Relaxed structures from a DFT study of As on Ga's site at the As core of the Frank partial of vacancy type in GaAs (F-43m)

They can include metastable forms and reference structures, such as a clean host or a free molecule. Learned potentials proposed many of the starting structures, and made any amorphous part.

The defect in the dipole's cell (As309Ga307), relaxed in r2SCAN:
616
Lattice="21.3215 -21.2769 -1.8854 20.0624 21.2769 1.9412 0 0 16.0337" pbc="T T T"
Ga 26.321 -11.064 0.029
As 30.821 -10.887 -0.001
As 26.301 -8.601 0.034
Ga 28.537 -7.608 0.005
As 33.107 -7.314 0.034
Ga 7.858 -6.666 0.044
As 28.512 -5.199 0.022
Ga 24.01 -4.553 0.04
As 7.894 -4.202 0.035
Ga 30.551 -3.867 0.034
Ga 10.259 -3.674 -0.039
Ga 3.343 -2.982 0.027
As 24.095 -2.117 0.036
Ga 29.531 -1.691 0.034
Ga 26.356 -1.225 0.019
As 3.477 -0.505 0.035
As 37.712 -0.341 0.049
As 19.105 -18.341 0.093
Ga 21.495 -17.586 0.094
As 21.589 -15.124 0.073
Ga 23.956 -14.364 0.059
Ga 16.95 -14.104 0.078
As 23.991 -11.894 0.052
As 17.007 -11.638 0.071
Ga 19.355 -10.955 0.066
Ga 12.433 -10.415 0.078
As 19.383 -8.503 0.062
As 12.446 -7.961 0.089
Ga 21.708 -7.763 0.053
Ga 14.813 -7.397 0.06
Ga 35.316 -6.191 0.053
As 21.708 -5.316 0.051
As 14.841 -4.962 0.062
Ga 17.189 -4.337 0.064
As 35.292 -3.688 0.05
Ga 37.651 -2.83 0.055
As 17.239 -1.915 0.083
Ga 19.556 -1.176 0.063
Ga 12.625 -0.741 0.079
As 12.662 1.6 0.873
As 10.811 8.425 1.785
Ga 27.514 -14.426 1.928
As 14.159 7.665 1.904
As 16.319 11.034 1.949
Ga 11.729 11.526 1.914
As 27.489 -11.869 2.029
As 29.756 -8.132 2.04
Ga 25.161 -7.782 2.04
As 25.153 -5.327 2.041
Ga 27.406 -4.382 2.026
As 31.88 -4.238 2.048
As 4.486 -3.862 2.035
Ga 6.871 -3.21 2.05
As 27.718 -1.951 2.029
Ga 22.989 -1.255 2.045
As 34.063 -0.294 2.042
Ga 4.766 0.267 2.026
Ga 31.868 0.997 2.029
As 22.977 1.173 2.041
Ga 25.286 1.95 2.03
Ga 18.508 2.103 2.049
As 4.93 2.741 2.008
As 32.154 3.477 2.02
Ga 7.293 3.597 2.027
Ga 34.54 4.031 2.024
As 25.291 4.356 2.019
As 18.507 4.531 2.028
Ga 27.639 4.921 2.018
Ga 20.806 5.302 2.017
As 7.572 6.05 1.963
As 34.655 6.516 2.013
As 27.726 7.352 2.003
As 20.85 7.739 1.99
Ga 30.104 7.855 2.007
Ga 23.164 8.471 1.994
Ga 16.383 8.588 1.972
As 30.127 10.31 1.999
As 23.187 10.913 1.981
Ga 25.526 11.588 1.988
Ga 18.618 11.867 1.964
As 25.556 14.032 1.978
As 18.641 14.323 1.954
Ga 20.977 15.096 1.966
As 21.037 17.553 1.958
As 22.67 -18.421 2.107
Ga 17.938 -17.49 2.096
As 25.128 -15.174 2.064
As 18.067 -15.012 2.083
Ga 20.432 -14.285 2.079
As 20.49 -11.82 2.069
As 13.552 -11.342 2.072
Ga 22.832 -11.06 2.054
Ga 15.904 -10.721 2.075
Ga 29.631 -10.606 2.103
As 22.849 -8.598 2.054
As 15.925 -8.268 2.076
As 8.957 -7.583 2.056
Ga 18.273 -7.629 2.068
Ga 11.306 -6.982 2.064
Ga 31.893 -6.744 2.052
As 18.292 -5.189 2.07
As 11.315 -4.498 2.069
Ga 20.608 -4.46 2.058
Ga 13.72 -4.13 2.07
Ga 34.055 -2.914 2.052
As 20.68 -2.022 2.058
As 13.692 -1.724 2.082
Ga 16.074 -1.079 2.066
As 7.124 -0.718 2.054
Ga 38.95 0.459 2.054
As 16.231 1.318 2.075
Ga 13.908 5.28 2.1
As 11.459 4.768 2.33
As 12.677 1.572 3.37
As 10.812 6.921 3.67
Ga 12.944 8.272 3.892
As 12.9 10.729 3.904
Ga 15.134 11.785 3.949
As 15.158 14.266 3.942
As 17.502 17.602 3.949
As 19.962 20.87 3.95
Ga 26.297 -11.079 4.031
As 26.294 -8.607 4.043
As 12.45 -7.946 4.045
Ga 28.507 -7.566 4.037
As 33.08 -7.444 4.043
As 28.491 -5.17 4.042
Ga 24.015 -4.557 4.049
Ga 3.341 -2.981 4.036
Ga 29.526 -1.687 4.022
Ga 19.547 -1.167 4.049
Ga 26.357 -1.231 4.044
As 3.478 -0.504 4.015
Ga 1.149 0.386 4.001
As 30.528 0.504 4.038
Ga 35.357 0.521 4.038
As 26.388 1.149 4.043
Ga 21.844 2.015 4.042
Ga 15.017 2.143 3.999
As 8.515 2.599 4.032
As 35.617 3.05 4.033
Ga 3.74 3.629 3.987
As 28.73 4.115 4.042
As 21.897 4.449 4.028
Ga 31.119 4.475 4.037
Ga 24.208 5.187 4.037
Ga 17.402 5.358 4.031
As 31.214 6.932 4.017
Ga 33.578 7.475 4.02
As 24.274 7.615 3.999
As 17.464 7.788 3.997
Ga 26.614 8.266 3.986
Ga 19.755 8.586 4.002
As 26.643 10.698 3.986
As 19.754 11.032 3.975
Ga 29.018 11.236 4
Ga 22.078 11.788 3.983
As 22.116 14.241 3.973
Ga 24.467 14.948 3.984
Ga 17.473 15.134 3.957
Ga 19.869 18.395 3.959
As 19.104 -18.345 4.105
Ga 21.492 -17.589 4.11
As 21.588 -15.126 4.088
Ga 23.952 -14.362 4.07
Ga 16.95 -14.109 4.085
As 23.974 -11.894 4.064
As 17.009 -11.643 4.077
Ga 19.358 -10.957 4.074
Ga 12.44 -10.401 4.06
As 19.386 -8.505 4.07
Ga 21.711 -7.766 4.06
Ga 14.813 -7.373 4.085
Ga 7.859 -6.656 4.064
Ga 35.282 -6.249 4.055
As 21.711 -5.318 4.06
As 14.832 -4.931 4.096
Ga 17.183 -4.324 4.071
As 7.896 -4.187 4.072
Ga 30.544 -3.862 4.05
As 35.28 -3.724 4.05
Ga 37.638 -2.845 4.063
As 24.096 -2.12 4.052
As 17.229 -1.901 4.059
Ga 12.667 -0.755 4.112
As 37.706 -0.35 4.054
As 19.538 1.265 4.081
As 15.125 4.533 4.053
Ga 10.259 -3.653 4.174
Ga 8.227 0.106 4.15
Ga 10.948 3.26 4.192
As 10.332 -1.229 4.809
Ga 28.603 1.826 4.798
Ga 9.477 7.381 5.788
As 7.314 6.135 5.906
As 14.023 7.546 5.949
As 9.609 9.913 5.865
Ga 11.717 11.338 5.913
As 27.498 -11.817 6.044
Ga 29.71 -10.647 5.981
As 29.774 -8.17 6.009
Ga 31.893 -6.767 6.04
As 31.885 -4.254 6.048
As 4.465 -3.865 6.045
As 34.122 -0.33 6.049
Ga 4.655 0.329 6.032
Ga 31.928 0.874 6.039
As 22.928 1.163 6.044
Ga 25.208 1.911 6.034
As 4.943 2.809 6
As 32.151 3.412 6.029
Ga 7.369 3.591 6.017
Ga 34.526 4.021 6.036
As 25.329 4.339 6.024
Ga 27.662 5.056 6.023
Ga 20.792 5.29 6.034
As 34.654 6.508 6.027
As 27.714 7.451 6.01
As 20.869 7.73 6
Ga 30.11 7.875 6.014
Ga 16.273 8.529 5.988
Ga 23.178 8.475 6.004
As 30.136 10.327 6.007
As 23.193 10.915 5.989
As 16.288 10.99 5.959
Ga 25.536 11.574 5.997
Ga 18.597 11.844 5.974
As 25.563 14.025 5.991
As 18.629 14.306 5.965
Ga 20.969 15.088 5.974
As 21.034 17.548 5.965
As 22.69 -18.412 6.119
Ga 17.937 -17.49 6.105
As 25.135 -15.159 6.087
As 18.067 -15.011 6.093
Ga 20.432 -14.283 6.091
Ga 27.491 -14.328 6.062
As 20.489 -11.819 6.081
As 13.542 -11.321 6.078
Ga 22.83 -11.058 6.072
Ga 15.903 -10.732 6.08
As 22.848 -8.597 6.066
As 15.926 -8.284 6.077
Ga 25.162 -7.785 6.053
As 8.977 -7.587 6.063
Ga 18.271 -7.63 6.074
Ga 11.359 -7.1 6.076
As 25.152 -5.328 6.054
As 18.285 -5.192 6.073
As 11.404 -4.67 6.08
Ga 20.601 -4.464 6.063
Ga 27.403 -4.376 6.053
Ga 13.73 -3.992 6.093
Ga 6.829 -3.179 6.067
Ga 34.069 -2.941 6.055
As 20.647 -2.027 6.062
As 27.731 -1.947 6.05
As 13.83 -1.535 6.126
Ga 22.961 -1.266 6.052
Ga 16.184 -1.022 6.077
As 6.912 -0.65 6.087
Ga 38.953 0.453 6.062
As 16.02 1.382 6.115
Ga 18.362 2.116 6.068
As 18.485 4.54 6.055
Ga 13.889 5.1 6.066
As 12.083 3.46 6.331
As 10.369 -1.191 7.338
Ga 28.603 1.826 7.271
As 10.698 6.877 7.806
Ga 12.829 8.217 7.923
As 12.877 10.679 7.934
Ga 28.544 -7.614 8.037
As 33.071 -7.439 8.048
As 28.51 -5.204 8.044
As 7.912 -4.182 8.048
Ga 10.272 -3.624 7.981
Ga 3.35 -2.964 8.048
Ga 26.348 -1.223 8.036
Ga 8.322 0.203 7.963
Ga 1.155 0.394 8.037
As 30.526 0.502 8.037
As 26.384 1.156 8.029
As 19.546 1.261 8.041
Ga 21.849 2.013 8.048
As 8.581 2.811 8.043
As 35.617 3.046 8.04
Ga 3.769 3.642 8.008
As 28.729 4.12 8.01
As 21.904 4.447 8.035
Ga 31.12 4.477 8.017
Ga 24.212 5.186 8.012
As 31.214 6.933 8.017
Ga 33.575 7.49 8.024
As 24.279 7.614 8.01
As 17.463 7.784 7.983
Ga 26.617 8.264 8.031
Ga 19.755 8.584 7.991
As 26.644 10.697 8.012
As 19.755 11.03 7.979
Ga 29.016 11.235 8.011
Ga 15.116 11.765 7.955
Ga 22.078 11.787 7.989
As 22.113 14.24 7.981
As 15.143 14.251 7.951
Ga 24.462 14.946 7.989
Ga 17.464 15.128 7.964
As 17.5 17.6 7.957
Ga 19.873 18.398 7.967
As 19.984 20.874 7.962
As 19.109 -18.342 8.111
Ga 21.501 -17.583 8.118
As 21.595 -15.121 8.099
Ga 23.958 -14.352 8.097
Ga 16.952 -14.103 8.096
As 23.986 -11.886 8.078
As 17.009 -11.638 8.087
Ga 26.31 -11.061 8.064
Ga 19.357 -10.954 8.084
Ga 12.434 -10.411 8.093
As 26.303 -8.598 8.058
As 19.384 -8.502 8.079
As 12.448 -7.955 8.104
Ga 21.709 -7.764 8.071
Ga 14.813 -7.384 8.072
Ga 7.868 -6.652 8.059
Ga 35.276 -6.252 8.067
As 21.706 -5.316 8.067
As 14.837 -4.946 8.07
Ga 24.008 -4.557 8.057
Ga 17.185 -4.323 8.078
Ga 30.55 -3.873 8.053
As 35.278 -3.727 8.066
Ga 37.636 -2.848 8.072
As 24.09 -2.119 8.053
As 17.227 -1.901 8.097
Ga 29.531 -1.695 8.051
Ga 19.545 -1.171 8.079
Ga 12.677 -0.574 8.114
As 3.491 -0.48 8.062
As 37.705 -0.352 8.068
Ga 35.356 0.517 8.062
Ga 10.711 4.365 8.138
As 15.096 4.529 8.109
Ga 17.375 5.355 8.071
Ga 14.921 2.13 8.228
As 12.564 1.759 8.915
Ga 9.483 7.578 9.789
As 14.096 7.672 9.923
As 9.539 10.04 9.901
Ga 11.688 11.351 9.928
Ga 27.402 -4.38 10.041
As 4.502 -3.846 10.049
Ga 6.889 -3.181 10.049
As 27.712 -1.948 10.041
As 7.167 -0.67 10.037
Ga 4.808 0.309 10.04
Ga 31.868 0.995 10.045
Ga 25.283 1.951 10.045
As 4.973 2.808 10.031
As 32.153 3.476 10.036
Ga 7.379 3.601 10.034
Ga 34.539 4.031 10.04
As 25.291 4.357 10.036
Ga 27.639 4.921 10.034
Ga 20.809 5.301 10.041
As 7.376 6.175 9.966
As 34.656 6.516 10.03
As 27.729 7.353 10.02
As 20.864 7.739 10
Ga 30.107 7.855 10.024
Ga 23.174 8.475 10.008
Ga 16.344 8.595 9.971
As 30.13 10.311 10.015
As 23.194 10.918 9.996
As 16.314 11.035 9.964
Ga 25.533 11.595 10.004
Ga 18.62 11.868 9.979
As 25.567 14.042 9.995
As 18.64 14.323 9.971
Ga 20.979 15.101 9.982
As 21.042 17.56 9.976
As 22.692 -18.411 10.126
Ga 17.938 -17.489 10.111
As 25.151 -15.16 10.104
As 18.069 -15.011 10.1
Ga 20.435 -14.283 10.103
Ga 27.512 -14.324 10.101
As 20.49 -11.818 10.089
As 27.505 -11.814 10.077
As 13.552 -11.342 10.086
Ga 22.831 -11.058 10.083
Ga 15.904 -10.719 10.089
Ga 29.715 -10.636 10.063
As 22.848 -8.597 10.074
As 15.924 -8.266 10.086
As 29.773 -8.164 10.055
Ga 25.162 -7.785 10.066
As 8.962 -7.582 10.069
Ga 18.272 -7.625 10.082
Ga 11.309 -6.976 10.078
Ga 31.895 -6.771 10.058
As 25.151 -5.329 10.06
As 18.289 -5.186 10.082
As 11.32 -4.491 10.08
Ga 20.605 -4.458 10.074
As 31.887 -4.26 10.055
Ga 13.724 -4.11 10.08
Ga 34.053 -2.925 10.063
As 20.675 -2.02 10.072
As 13.689 -1.709 10.087
Ga 22.984 -1.255 10.06
Ga 16.068 -1.07 10.094
As 34.061 -0.299 10.057
Ga 38.948 0.457 10.069
As 22.975 1.174 10.054
As 16.238 1.323 10.095
Ga 18.508 2.1 10.069
As 18.512 4.529 10.061
Ga 13.97 5.28 10.128
As 11.554 4.774 10.538
As 12.732 1.513 11.459
As 10.854 6.923 11.679
Ga 12.92 8.306 11.909
As 12.897 10.738 11.939
Ga 28.513 -7.569 12.039
As 28.493 -5.173 12.05
Ga 30.545 -3.863 12.049
Ga 3.351 -2.968 12.044
Ga 29.527 -1.687 12.026
As 3.493 -0.486 12.015
Ga 1.159 0.395 12.013
Ga 15.039 2.133 12.03
As 35.616 3.051 12.048
Ga 3.772 3.639 12.031
As 21.903 4.448 12.049
As 31.214 6.932 12.034
Ga 33.578 7.475 12.036
As 24.278 7.616 12.015
As 17.467 7.79 11.983
Ga 26.617 8.267 12.002
Ga 19.759 8.587 11.999
As 26.646 10.699 12.002
As 19.758 11.035 11.988
Ga 29.02 11.236 12.015
Ga 15.138 11.787 11.966
Ga 22.083 11.793 11.997
As 22.125 14.249 11.987
As 15.152 14.263 11.959
Ga 24.476 14.959 11.999
Ga 17.471 15.135 11.972
As 17.502 17.603 11.964
Ga 19.87 18.399 11.974
As 19.964 20.875 11.967
As 19.107 -18.341 12.117
Ga 21.497 -17.587 12.126
As 21.598 -15.125 12.108
Ga 23.967 -14.363 12.115
Ga 16.948 -14.108 12.1
As 23.979 -11.894 12.089
As 17.007 -11.641 12.092
Ga 26.304 -11.081 12.088
Ga 19.356 -10.955 12.092
Ga 12.44 -10.404 12.075
As 26.298 -8.607 12.072
As 19.383 -8.503 12.086
As 12.45 -7.95 12.057
Ga 21.709 -7.764 12.079
Ga 14.813 -7.379 12.097
As 33.082 -7.441 12.058
Ga 7.857 -6.662 12.072
Ga 35.282 -6.246 12.074
As 21.709 -5.316 12.076
As 14.834 -4.939 12.102
Ga 24.013 -4.554 12.065
Ga 17.184 -4.329 12.089
As 7.894 -4.194 12.072
As 35.281 -3.722 12.065
Ga 37.639 -2.843 12.079
As 24.095 -2.118 12.066
As 17.232 -1.907 12.078
Ga 19.549 -1.17 12.069
Ga 26.357 -1.23 12.06
Ga 12.676 -0.795 12.148
As 37.706 -0.348 12.07
As 30.528 0.504 12.054
Ga 35.357 0.522 12.051
As 26.387 1.15 12.059
As 19.548 1.262 12.097
Ga 21.851 2.014 12.06
As 8.564 2.577 12.054
As 28.73 4.115 12.057
As 15.118 4.524 12.112
Ga 31.119 4.475 12.053
Ga 24.212 5.188 12.056
Ga 17.397 5.358 12.063
Ga 10.259 -3.672 12.186
Ga 8.234 0.085 12.164
Ga 11.022 3.115 12.279
As 10.331 -1.256 12.83
Ga 28.603 1.826 12.814
Ga 29.681 -10.663 13.899
Ga 9.653 7.25 13.903
As 14.092 7.599 13.908
As 9.654 9.856 13.863
As 29.774 -8.165 14.015
Ga 31.89 -6.743 14.044
Ga 4.65 0.319 14.049
As 4.979 2.795 14.034
As 32.151 3.413 14.045
Ga 7.43 3.554 14.044
As 25.333 4.338 14.042
Ga 27.665 5.056 14.04
As 7.406 6.099 13.973
As 34.652 6.508 14.043
As 27.713 7.452 14.028
As 20.865 7.732 14.007
Ga 30.108 7.875 14.031
Ga 23.176 8.474 14.016
Ga 16.319 8.565 13.974
As 30.135 10.326 14.023
As 23.191 10.914 14.004
As 16.306 11.019 13.976
Ga 11.705 11.339 13.954
Ga 25.534 11.571 14.011
Ga 18.611 11.859 13.987
As 25.561 14.021 14.005
As 18.639 14.318 13.977
Ga 20.978 15.097 13.987
As 21.043 17.557 13.978
As 22.687 -18.419 14.13
Ga 17.936 -17.489 14.119
As 25.174 -15.174 14.108
As 18.064 -15.01 14.107
Ga 20.428 -14.284 14.105
As 27.516 -11.883 14.073
As 20.488 -11.818 14.097
As 13.541 -11.322 14.094
Ga 22.828 -11.056 14.091
Ga 15.901 -10.734 14.097
As 22.847 -8.595 14.082
As 15.925 -8.287 14.093
Ga 25.159 -7.777 14.069
As 8.971 -7.592 14.078
Ga 18.27 -7.634 14.091
Ga 11.357 -7.118 14.09
As 25.153 -5.322 14.07
As 18.287 -5.196 14.09
As 11.404 -4.693 14.092
Ga 20.602 -4.466 14.081
Ga 27.406 -4.376 14.062
As 31.881 -4.233 14.056
Ga 13.737 -4.036 14.11
As 4.454 -3.881 14.055
Ga 6.817 -3.218 14.07
Ga 34.07 -2.931 14.067
As 20.652 -2.03 14.079
As 27.736 -1.947 14.06
As 13.841 -1.587 14.142
Ga 22.966 -1.265 14.069
Ga 16.192 -1.045 14.103
As 6.887 -0.705 14.071
As 34.124 -0.324 14.064
Ga 38.958 0.458 14.074
Ga 31.928 0.876 14.055
As 22.933 1.162 14.062
As 16.052 1.361 14.124
Ga 25.212 1.911 14.053
Ga 18.389 2.114 14.087
Ga 34.525 4.022 14.051
As 18.489 4.539 14.077
Ga 13.863 5.168 14.096
Ga 20.797 5.292 14.053
Ga 27.59 -14.436 14.191
As 11.51 4.463 14.258
Ga 28.604 1.828 15.287
As 10.316 -1.249 15.355
As 10.912 6.842 15.95
Ga 12.941 8.292 15.906
Ga 8.22 0.089 15.991
As 26.388 1.154 16.048
Ga 3.767 3.628 16.031
As 28.73 4.121 16.027
Ga 31.12 4.477 16.034
Ga 24.216 5.186 16.029
As 31.212 6.934 16.034
Ga 33.573 7.49 16.041
As 24.271 7.614 16.027
As 17.465 7.79 15.989
Ga 26.611 8.262 16.048
Ga 19.757 8.581 16.003
As 12.914 10.749 15.967
As 26.639 10.693 16.028
As 19.752 11.028 15.995
Ga 29.011 11.231 16.026
Ga 15.138 11.803 15.974
Ga 22.075 11.782 16.006
As 22.107 14.234 15.996
As 15.163 14.282 15.97
Ga 24.454 14.933 16.002
Ga 17.479 15.144 15.978
As 17.509 17.612 15.972
Ga 19.88 18.404 15.98
As 19.989 20.879 15.971
Ga 1.151 0.389 16.052
As 30.527 0.504 16.054
Ga 35.359 0.52 16.078
As 19.555 1.256 16.064
Ga 21.856 2.013 16.068
As 8.511 2.586 16.102
As 35.616 3.048 16.055
As 21.908 4.446 16.052
As 15.055 4.548 16.115
Ga 17.358 5.361 16.076
Ga 15.001 2.16 16.209
Ga 10.919 3.311 16.295
